GGA-PBEsol run on GdCo2Ge2 (space group I4/mmm, tetragonal), +4.5% [001]/[100] shear strain finished: calculated band gap Eg = 0.00 eV
HSE run on Ta3W5 (space group R32, rhombohedral) finished: calculated band gap Eg = 0.00 eV
HLE17 run on Hg2Pb2SnSe5 (space group I4/mmm, tetragonal), pressure: 4 GPa finished: calculated band gap Eg = 0.00 eV
HSE run on MgNiGa (space group I4mm, tetragonal), using the MgPdGa cell parameters finished: calculated band gap Eg = 0.00 eV